DFT results

Formula	Space group	Case	Theory	Result
Bi2CuInO2S2	#115	in the LiCuBi2O2S2 lattice	LDA	density of electronic states g(E) within roughly 0.2 eV on either side of the Fermi level 0.327 states/eV per atom
Ag2AlAuSc4	#166	-	HSE06	density of electronic states g(E) within roughly 0.2 eV on either side of the Fermi level 0.547 states/eV per atom; GH 40.87 GPa; E_Hill 106.6 GPa; second-order elastic constant C11 158.2 GPa; second-order elastic constant C12 65.30 GPa; second-order elastic constant C13 48.07 GPa